Computed values

With DFT (PBEsol), we obtain for NpPd₅Al₂ (I4/mmm) (remark: not the ground state) a magnetic moment per atom of 0.45 μB per atom.